Simulation summary

RuCoNi2B4 (Pm, #6) | PBE | atomic volume: 8.5 Å³ per atom
PtNiGe2 (Pmc21), -0.5% uniaxial strain along [100] | PBE | atomic volume: 15.3 Å³ per atom